Computed values

[MACE-MPA-0 (machine-learned potential)] Nb2TiSi6 (space group C222), substitutional arsenic impurity at the silicon site (As_Si) (next to 4 Nb, 9 Si and 1 Ti), substituted fraction x = 1/24: substitutional energy = 0.4 eV
[SCAN+rVV10] Bi2LaLi2Na (space group C2/m), neutral lithium monovacancy (V_Li), pure-element reservoirs, 24-atom supercell (remark: doubtful: it includes the strain energy of another functional's geometry): formation enthalpy = 1.4 eV